Sn<sub>3</sub>TeSe<sub>5</sub> (space group R3), +1.5% biaxial strain in the (0001) plane
functional: LDA
strain energy: 3.323 meV/atom
average in-plane stress (tensile positive): 1.252 GPa

FrLuSe<sub>2</sub> (space group R-3m), +1.6% biaxial strain in the (10-10) plane
functional: PET-MAD-S 1.6 (machine-learned potential)
strain energy: 3.886 meV/atom
average in-plane stress (tensile positive): 1.151 GPa

Ga<sub>2</sub>NP (space group R3m), -1% uniaxial strain along [1-100]
functional: PET-MAD-S 1.6 (machine-learned potential)
strain energy: 0.737 meV/atom
uniaxial stress σ (positive in tension): -1.583 GPa

SrLa<sub>2</sub>SnO<sub>6</sub> (space group R-3), -4.5% uniaxial strain along [11-20], other dimensions held
functional: PET-OMat-S (machine-learned potential)
strain energy: 20.12 meV/atom
uniaxial stress σ (positive in tension): -9.070 GPa